| compound | symmetry | theory | remark | hole effective mass mh* harmonically averaged over directions [m₀] |
|---|---|---|---|---|
| triclinic V2SeS3N6Cl4 | P1, triclinic | rev-vdW-DF2 | doubtful | 4.615 |